DFT results

1. spinel Er₂MgSe₄, Al_Mg: r2SCAN+rVV10 with HSE06 band edges (remark: 4f levels left out) ε(+1/0) − E_v 2.15 eV, donor ionization energy (+1/0) 0.03 eV
2. MgGeAs2 (I-42d), Ge on Mg's site: r2SCAN with HSE06 band edges ε(+2/+1) − E_v 0.76 eV, E_c − ε(+2/+1) 0.75 eV, ε(+1/0) − E_v 1.01 eV, donor ionization energy (+1/0) 0.50 eV
3. IrP2 (P21/c), Se on P's site, site 4e at 0.34 0.62 0.13: r2SCAN with HSE06 band edges (remark: further charges may be stable) ε(+1/0) − E_v 1.14 eV, donor ionization energy (+1/0) 0.03 eV
4. ordered AgInTe₁.₅S₀.₅ (C2, #5), V_In: hybrid DFT (HSE06) ε(+1/-1) − E_v 0.19 eV, E_c − ε(+1/-1) 0.87 eV
5. hafnon (HfSiO₄), Al_Hf: r2SCAN with HSE06 band edges acceptor ionization energy (0/-1) 1.35 eV, E_c − ε(0/-1) 5.90 eV
6. Cs₃Al₂Sb₃ (P2₁/m, #11), Hᵢ: hybrid DFT (HSE06) ε(+1/-1) − E_v 0.78 eV, E_c − ε(+1/-1) 0.48 eV
7. Mg₂CdSeS₂ (Cmc2₁, #36), Al_Mg: r2SCAN+rVV10 with HSE06 band edges ε(+1/0) − E_v 3.38 eV, donor ionization energy (+1/0) 0.06 eV
8. Mg2InSbN4 (Pmn21), In on Mg's site: DD-RSH-CAM ε(+1/0) − E_v 2.67 eV, donor ionization energy (+1/0) 0.03 eV
9. hexagonal BN, Asᵢ: r2SCAN+rVV10 with HSE06 band edges ε(-1/-3) − E_v 4.70 eV, E_c − ε(-1/-3) 0.82 eV
10. Li₂CdSiS₄ (Pmn2₁, #31), N_S, site 2a at 0 0.69 0.34: DD-RSH-CAM acceptor ionization energy (0/-1) 1.94 eV, E_c − ε(0/-1) 2.83 eV
11. AgBi₂InS₅ (Cmc2₁, #36), Ni_In: r2SCAN with HSE06 band edges ε(-2/-3) − E_v 1.74 eV, E_c − ε(-2/-3) 0.13 eV
12. RbLaW₂O₈ (C2/m, #12), F_O, site 4i at 0.08 0 0.91: r2SCAN with HSE06 band edges ε(+1/0) − E_v 4.20 eV, donor ionization energy (+1/0) 0.99 eV, acceptor ionization energy (0/-1) 4.22 eV, E_c − ε(0/-1) 0.98 eV